First-principles data

We ran DFT (r2SCAN) on SnGe (space group P63mc) (-0.8% strain applied along the [11-20] axis) and found that its lowest optical phonon at the zone centre (negative if imaginary) is 40.90 cm⁻¹.